tetragonal ordered Sn0.5Si0.5C (P-4m2, #115), -3% biaxial strain in the (110) plane; DFT-PBEsol; calculated smallest direct gap: 1.931 eV
monoclinic H3TeCCl3 (P21/c, #14), +2% uniaxial strain along [010], other dimensions held; HSE06@PBE; calculated smallest direct gap: 4.133 eV